Calculated properties

| Crystal | Symmetry | System | Method | Remark | Isotropic hyperfine constant a of yttrium-89 [MHz] | A_dip(⁸⁹Y) (A∥ = A_iso + 2A_dip) [MHz] |
|---|---|---|---|---|---|---|
| cubic yttrium oxide | - | H interstitial (H_i), charge 0, spin 1/2, about C3 symmetry, nucleus: Y with 6 O at 2.26 to 2.33 Å and 1 H at 2.44 Å, 2.44 Å from the atom with the most spin, mean of 4 alike | HSE06 hybrid DFT | this charge is never the stable one; the isotropic part lacks core polarization | 7.86 | -0.32 |
| beta-silicon nitride | No. 176 | Y dopant on a Si site (Y_Si), charge -2, spin 1/2, about Cs symmetry, nucleus: Y with 5 N at 2.11 to 2.75 Å, part of the defect and with the most spin | HSE06 hybrid DFT | hardly checked against measurements for such a metal; this charge is never the stable one; the orbital term is left out, and may be large; the isotropic part lacks core polarization | -18.8 | -6.36 |